Computed values

compound; case; functional; distance between N and its 6 nearest Mg neighbours [Å]
B1 magnesium oxide; N_O defect, +1 charge state with 2 unpaired e⁻; DFT (PBEsol); 2.17